Formula & Space group & Method & Enthalpy of formation [eV per atom] \\
\hline
NaCaP & P-62m & PBEsol & -0.80 \\